DFT results

At the r2SCAN+rVV10 level, layered hexagonal AlN alloyed with Zn and Ta (4.17% and 2.08% of the cation sublattice, respectively), flat layers imposed (zero external stress, random alloy modelled by one Al$_{45}$Zn$_{2}$TaN$_{48}$ SQS) shows an effective coordination number around Al of 4.6, a mean bond length around Al of 1.945 Å, an effective coordination number around Zn of 4.7, a mean bond length around Zn of 2.062 Å, an effective coordination number around Ta of 4.7 and a mean bond length around Ta of 1.989 Å.
According to ωB97M-V//ωB97X-D3(BJ), SO$_{2}$H$_{2}$⁻(g) → S(O)H$_{2}$(g) + O⁻(g) (remark: not checked against measurements; the ion is at best metastable; a dipole-bound anion wouldn't show in this basis) has a dissociation energy D_0 of 2.74 eV.
According to harmonic transition-state theory on optB88-vdW//rev-vdW-DF2, CH$_{2}$C(O)CHC(CH$_{2}$)O* + O* → CH$_{2}$C(O)CHC(CH)O* + OH* on Co(0001) (remark: the same calculation in rev-vdW-DF2 missed its lab check on barriers) has a log₁₀(k$_{1}$/s⁻¹), forward step, per site with θ = 1 for each adsorbed reactant, T = 200 °C of -2.6, a log₁₀(k$_{1}$/s⁻¹), forward step, per site with θ = 1 for each adsorbed reactant, T = 300 °C of 0.2, a log₁₀(k$_{1}$/s⁻¹), forward step, per site with θ = 1 for each adsorbed reactant, T = 400 °C of 2.1 and a log10 of the site-normalized backward rate constant in s⁻¹ at unit coverages, 300 °C of 4.7.
According to optB88-vdW//rev-vdW-DF2, the reaction SiHI3* → SiHI2* + I* on Si-terminated ZrSi2(021) (axes c < a < b) (remark: not checked against measurements) has a reaction energy with each species adsorbed separately of -1.74 eV.
According to scalar-relativistic ωB97M-V, an isolated neutral Mg–Zn atom pair (lowest-energy state found, with respect to the isolated atoms) (remark: not checked against measurements) has an E$_{int}$ at R = 0.5 Å of 717.7 eV, an E$_{int}$ at R = 0.6 Å of 417.1 eV, an E$_{int}$ at R = 0.7 Å of 255.6 eV, an E$_{int}$ at R = 0.8 Å of 154.5 eV, an E$_{int}$ at R = 0.9 Å of 94.11 eV and an E$_{int}$ at R = 1 Å of 59.33 eV.
According to r2SCAN with semicore states, an O atom (bonded to 1 Ga and 2 Zn at 1.81 to 1.92 Å) in amorphous In-Ga-Zn oxide (In:Ga:Zn = 1:3:2) (defect-free, quenched sample 7) (remark: such values missed their lab check; a learned potential made the glass) has a ¹⁷O quadrupolar coupling constant C_Q of 5.74 MHz.
At the r2SCAN+rVV10 level, the reaction Ge-H* + Hf(NMe2)4 → Ge-Hf(NMe2)3* + HNMe2 (ligand exchange on a hydrogen-ended surface) on Ge(111), with one H on each top Ge atom (1.25 nm² cell) shows a zero-point vibrational energy (ZPVE) correction to the barrier height, measured from the adsorbed state of -0.03 eV, a ZPE correction to the transition state energy, referenced to the separated reactants of -0.02 eV, a zero-point energy correction to the adsorption energy before reaction of 0.01 eV and a change in the reaction energy on including ZPE, for separated reactants going to separated products of 0.12 eV.
At the HSE06//r2SCAN+rVV10 level, the reaction O(surface) + 2 HF(g) → 2 F(surface) + H2O(g) on rearranged form of amorphous SiO2 with F, after replacing 4.1 O per nm² by 2 F each (1.45 nm² cell) (remark: not checked against measurements; a rebuilt layer, which a real surface needn't reach; one patch of a glass that a learned potential made) shows a mean ΔE$_{rxn}$ from zero up to this coverage of -0.87 eV and a mean energy change of the reaction on going from 2.8 nm⁻² to this coverage of -0.75 eV.
At the B2GP-PLYP-D3(BJ)//ωB97X-D3(BJ) level, the gas-phase dissociative electron attachment e⁻ + AsCl2(OEt) → AsCl(OEt) + Cl⁻ (remark: not checked against measurements) shows a thermochemical threshold at 0 K of -0.15 eV.
At the r2SCAN+rVV10 level, Ga-doped layered hexagonal Al$_{0.67}$Sc$_{0.33}$N (16.7% of cation sites, layers held flat) (+1% biaxial strain relative to the wurtzite phase's (0001) plane, one Al$_{24}$Sc$_{16}$Ga$_{8}$N$_{48}$ SQS cell) shows a volume per cation of 21.35 Å³, a c/a axial ratio of 1.369 and a mean of the two in-plane normal stresses (positive in tension) of -18.4 GPa.
According to r2SCAN meta-GGA, the recoil ejection of S from the surface of WS$_{2}$ monolayer (kick 25° from the outward normal at a random open azimuth to the S atom, which has 3 S-W bonds to the surface and is outermost, 1.39 nm² cell at 0 K) (remark: not checked against measurements) has a rigid dissociation energy for loss of neutral S (no atoms relaxed) of 6.27 eV.
According to PBE0-D3(BJ), the gas-phase reaction Ti(NEtMe)(OMe)3 → Ti(OMe)3 + NEtMe has a Ti-N bond length to the leaving ligand in the reactant of 1.882 Å, a summed Wiberg-Mayer bond order to the departing ligand of 1.00, a compliance-based force constant of the bond that breaks of 330 N/m, an atoms-in-molecules (AIM) charge on the leaving ligand in the reactant of -0.48 e and a D$_{e}$ (frozen fragment geometries) of 350 kJ mol⁻¹.
At the ωB97M-V//PBE0-D3(BJ) level, the gas-phase reaction SiBr(CH3)3 → Si(CH2)(CH3)2 + HBr (remark: this method missed its lab check on main-group barriers; the saddle lies below the separated products) shows an enthalpy barrier at 298 K for one step of 302.5 kJ mol⁻¹.
According to RPBE//rev-vdW-DF2, the reaction Ru(CH3)Cp(CO)2(g) + 14 N2O(g) → Ru(s) + 8 CO2(g) + 4 H2(g) + 14 N2(g) (remark: this method missed its lab check, putting depositions too far uphill) has a reaction energy (electronic) of -33.66 eV, a reaction free energy at 200 °C with each gas at 1 bar of -42.07 eV, a reaction free energy at 300 °C with each gas at 1 bar of -43.56 eV and a reaction free energy at 400 °C with each gas at 1 bar of -45.08 eV.
At the r2SCAN-D4//PBE0-D3(BJ) level, the gas-phase reaction Ru(acac)2(cod) + H2 → RuH(acac)(cod) + Hacac (acac: acetylacetonato, cod: 1,5-cyclooctadiene) (remark: not checked against measurements) shows an enthalpy change of the reaction at 298 K of 77.0 kJ mol⁻¹.
According to RPA@PBEsol//r2SCAN+rVV10, HCl adsorbed at the bare (110) facet of InP (undissociated, 0.68 molecules/nm²) (remark: not checked against measurements; at best metastable, as a reacted form is lower in r2SCAN+rVV10) has an adsorption energy, negative when adsorption is favourable of -0.25 eV.
According to B2GP-PLYP-D3(BJ)//ωB97X-D3(BJ), the gas-phase ion-pair formation e⁻ + ZnH(iPr) → ZnH⁻ + iPr⁺ + e⁻ (remark: not checked against measurements) has a thermochemical threshold at 0 K of 9.24 eV.
According to DD-r2SCAN, a vacancy on the La sublattice (V$_{La}$) in A-type lanthana (spin state with total moment 1 μB for defect charge -2 and 0 μB for defect charge -3) (remark: one charge is never the lowest (negative U); from an extrapolated curve; such values missed their lab check) has a Franck–Condon energy E$_{FC}$ in final charge state -2, from the ground-state geometry of initial charge state -3 of 1.22 eV and a Huang–Rhys factor in charge state -2, starting from the geometry of charge state -3 of 46.
According to r2SCAN meta-GGA, an O atom (bonded to 1 In, 1 Ga and 2 Zn; 3.46 Å from the defect) at an O vacancy (charge 0; the missing O was bonded to 2 Ga and 1 Zn; nearest metals Ga at 1.3 Å, Ga at 1.7 Å, Zn at 2.3 Å, Ga at 3.1 Å and Zn at 3.1 Å) in amorphous In-Ga-Zn oxide (In:Ga:Zn = 1:3:6) (remark: such values missed their lab check; a learned potential made the glass) has a ¹⁷O quadrupolar coupling constant C_Q of -2.46 MHz and a quadrupole asymmetry parameter η of 0.80.
At the transition-state theory with Eckart tunneling on r2SCAN-D4//ωB97X-D3(BJ) level, TaF$_{5}$ + CH$_{3}$OH → Ta(CH$_{3}$O)F$_{4}$ + HF (gas-phase protonolysis) (remark: the same calculation in ωB97M-V missed its lab check on rates; overstated, as the saddle lies below the reactants) shows a log₁₀ of the second-order rate constant (cm³ molecule⁻¹ s⁻¹) in the infinite-pressure limit at 100 °C of -12.2, a log₁₀ of the second-order rate constant (cm³ molecule⁻¹ s⁻¹) in the infinite-pressure limit at 200 °C of -12.5, a log₁₀ of the second-order rate constant (cm³ molecule⁻¹ s⁻¹) in the infinite-pressure limit at 300 °C of -12.7 and a log₁₀ of the second-order rate constant (cm³ molecule⁻¹ s⁻¹) in the infinite-pressure limit at 400 °C of -12.8.
At the r2SCAN+rVV10 on rescaled PBEsol geometries level, the Ag solute atom at the (111) surface of copper (Cu) [Fm$\bar{3}$m] (stepped (557) surface, unreconstructed, close-packed {100}-faceted steps, 12.4 Å terraces, Ag spacing 7.6 Å along the step, referenced to substitutional Ag on a mid-terrace top-layer Cu site) (remark: not checked against measurements) shows an E$_{site}$ (solute replacing Cu at the step edge) of -0.19 eV, a site energy for substitution of a top-layer Cu atom at the foot of the step of 0.06 eV, an energy of the adatom site at the step, with the extra Cu atom at its bulk chemical potential of -0.09 eV and an E$_{site}$ (solute adatom on the terrace, μ_Cu = E$_{bulk}$ per atom) of 0.43 eV.
At the HSE06 (partly with r2SCAN force constants) + T-matrix and Boltzmann transport level, a Ga-for-Al substitution (Ga$_{Al}$) in alpha-aluminum oxide (charge state -2, off-center Ga, free-carrier scattering neglected, defect concentration 1×10²⁰ cm⁻³, directionally averaged) (remark: the same calculation in r2SCAN missed its lab check on dopants that give free carriers; the defect's scattering is probably a little low; may not be converged in the phonon mesh) shows a lattice thermal conductivity κ$_{L}$ at 300 K including only the force-constant perturbation of the defect of 28.3 W/mK.
At the ωB97M-V//ωB97X-D3(BJ) level, the gas-phase dissociative ionization e⁻ + Cu(dmap)2 → Cu(dmap) + dmap⁺ (rearranged) + 2 e⁻ (dmap: 1-dimethylamino-2-propoxo) (remark: not checked against measurements) shows a thermochemical threshold at 0 K of 8.47 eV.
According to rev-vdW-DF2, O_Ni in NiSi(111) (Ni/Si-terminated, site depth 0.3 Å) (off-site relaxation of O, indices for a cell with b < a < c) (remark: this method missed its lab check on pure metals; reference state: a whole plane shifted sideways, so it may depend on the slab's size) has a segregation energy E$_{seg}$ with respect to the same type of site at a depth of 4.0 Å (negative if this site is favoured) of -1.66 eV.
According to PBEsol on HSE06 geometries, an interstitial As atom (As$_{i}$) in diamond cubic silicon (charge 0, spin 1/2, about Cs symmetry, nucleus: Si with 4 Si at 2.31 to 2.38 Å, 2.83 Å from the atom with the most spin, mean of 2 alike) has a site spin magnetisation (Voronoi-cell integration) of 0.031 electrons.
At the r2SCAN meta-GGA level, H_i in a-In-Ga-Zn-O (In:Ga:Zn = 3:1:1) (number of atoms: 168, sample index: 8, Fermi level: CBM, reference: ½H$_{2}$) (remark: a learned potential made the glass; not checked against measurements; the trap may ionise in a larger cell) shows an E$_{form}$ at the most stable site (OH beside 2 trapped e⁻, q = -1) of 0.53 eV.
According to harmonic transition-state theory on r2SCAN+rVV10//rev-vdW-DF2, the reaction Ta(HF)(NH)F3* → Ta(NH)F3* + HF* on N-terminated ε-TaN(10-11) (remark: the same calculation in rev-vdW-DF2 missed its lab check on barriers; a reactant or product has no intact minimum) has a log10(k$_{f}$/s⁻¹) at 200 °C of 5.6, a log10(k$_{f}$/s⁻¹) at 300 °C of 6.9 and a log10(k$_{f}$/s⁻¹) at 400 °C of 7.8.
According to B3LYP-D4/C-PCM with no outer waters, the aqueous species In(NH$_{2}$OH)$_{2}$(H$_{2}$O)$_{4}$³⁺ (octahedral, singlet, ligand bound by 2 O on N, protonated at amine N ×2; ligand, in any protonation state: hydroxylamine) has a maximum harmonic vibrational wavenumber of 3802 cm⁻¹.
At the HSE06 on r2SCAN geometries level, an O atom (bonded to 1 In and 2 Ga at 1.86 to 2.16 Å) (the higher in coupling of 2 such) in amorphous In-Ga-Zn oxide (In:Ga:Zn = 1:2:1) (defect-free, quenched sample 4) (remark: such values missed their lab check; a learned potential made the glass) shows a ¹⁷O quadrupolar coupling constant C_Q of 6.07 MHz.
According to rev-vdW-DF2, a 5-layer stack of WSe2 in AbA BcB CbC BaB AcA stacking (atomic planes listed from the bottom, A/B/C for anions and a/b/c for cations) (remark: not checked against measurements) has an out-of-plane distance between the interfacial atomic planes of layers 1 and 2 from the bottom of 3.185 Å, an out-of-plane distance between the interfacial atomic planes of layers 2 and 3 from the bottom of 3.178 Å, an out-of-plane distance between the interfacial atomic planes of layers 3 and 4 from the bottom of 3.186 Å and an out-of-plane distance between the interfacial atomic planes of layers 4 and 5 from the bottom of 3.185 Å.
At the rev-vdW-DF2 level, the reaction AlBrCl2* → AlCl2* + Br* on Al-terminated Al3Ta(110) (remark: this method puts whole depositions too far uphill) shows a reaction energy with each species adsorbed separately of 0.41 eV.
According to PBE0-D3(BJ)/SMD//B3LYP-D4, the cleavage of the Ge–H bond in the GeH(SiH$_{3}$)$_{2}$–H cluster model of SiGe by HF$_{2}$⁻ in aqueous solution (direct mechanism with no adduct intermediate, 3 additional explicit waters, etchant concentration 1 mol/L) (remark: this method missed its lab check; the change with temperature is unreliable; ωB97M-V's barriers for Ge and SiGe are far above those from measured etch rates) has a per-bond log10 TST rate (rate in s⁻¹) for 1 M etchant at T = 80 °C of -8.7.